First-principles data

r2SCAN meta-GGA gives LiMgPd2 (Fm-3m, no. 225) a phonon-limited resistivity at 300 K along the best direction in r2SCAN of 2.99 μΩ cm, a ratio of the highest to the lowest resistivity by direction in r2SCAN of 1, a phonon-limited resistivity at 77 K by Ziman's formula in r2SCAN of 0.51 μΩ cm, a rise of the phonon-limited resistivity with temperature at 300 K in r2SCAN of 0.371 % per K, a Drude lifetime of the electrons at 300 K in r2SCAN of 37.0 fs and a plasma energy in r2SCAN of 6.64 eV.
r2SCAN meta-GGA predicts that YbRhH3 (Pm-3m, no. 221) has a density of 9.68 g/cm³, an energy above competing phases of -28 meV/atom, a cohesive energy of 3.55 eV/atom and a states at Fermi level of 0.79 per eV per atom.
r2SCAN meta-GGA gives Ru2VGa (Cmcm, no. 63) a root-mean-square Fermi velocity of 2.18 10⁵ m/s.
r2SCAN meta-GGA gives S2I2 (Aea2, no. 41) a volume of 41 Å³ per atom.
GGA-PBE predicts that MgGaSbSe (Pmn21) has a volume of 29 Å³ per atom.
rev-vdW-DF2 gives ordered NbSe1.5S1.5 (Pm, no. 6) a volume of 20 Å³ per atom.
r2SCAN meta-GGA gives Li2Tm2Zn15 (R-3m) a density of 7.61 g/cm³, an energy above competing phases of -5 meV/atom and a states at Fermi level of 0.30 per eV per atom.
r2SCAN meta-GGA predicts that LiZn2Ge (Fm-3m, no. 225) has a theoretical band gap of 0.0 eV.
r2SCAN meta-GGA gives Ca2SiO4 (Pna21, no. 33) (no spin) a density of 3.17 g/cm³ and a cohesive energy of 6.19 eV/atom. Experimentally, Ca2SiO4 (α'L, Pna21) has a density of 3.14 g/cm³.
r2SCAN meta-GGA predicts that Be2SiS4 (I-42m, no. 121) has a volume of 17 Å³ per atom.
r2SCAN meta-GGA predicts that Pb3IF5 (P4/nmm, no. 129) has an electronic permittivity by r2SCAN of 4.15.
r²SCAN+rVV10 gives ordered TaO2I0.5Br0.5 (Amm2, no. 38) a magnetic moment of 0.0 μB per atom.